DFT results

Sr3MgY3S8 (space group R-3m), neutral Sr monovacancy, 30-atom cell by PBEsol -> near-Fermi-level density of states (DOS, window half-width ≈ 0.4 eV) 0.002 states/eV per atom